First-principles data

r2SCAN run on orthorhombic Cr2Mg3O9 in Cmcm, #63 finished: decomposition energy (negative if stable) = 32 meV atom⁻¹
r2SCAN run on PbTiO3 in R-3, (0001) surface finished: ionization potential (IP) = 4.77 eV [experimental value: PbTiO3 (P4mm): ionisation energy 6.9 eV (valence band maximum relative to vacuum)]
r2SCAN+rVV10 run on rhombohedral Sc2Sr2O5 in R-3m, #166 finished: net spin moment = 0.00 Bohr magnetons per atom
r2SCAN run on Ta3NbN4 in P-6m2 finished: bulk modulus K = 354 GPa
r2SCAN run on hexagonal Zn2PtTa4 in P6222, #180, point defect V_Zn⁰, Zn-rich finished: energy of formation = 2.36 eV
HSE06 run on monoclinic Na2Ti4O9 (sodium tetratitanate) in P21/m, #11 finished: calculated electronic band gap = 4.88 eV
r2SCAN run on orthorhombic Al2O3 (alumina) in Pna21, #33, (010)-oriented surface finished: surface energy γ = 1.92 J/m^2 [experimental value: Al2O3 (phase not stated): mean surface energy 0.905 J/m² (face)]
r2SCAN+rVV10 run on hexagonal ordered NaSe0.5S0.5 in P-6m2, #187 finished: mass density = 2.84 g/cm³, decomposition energy (negative if stable) = 7 meV atom⁻¹, cohesive energy = 3.01 eV/atom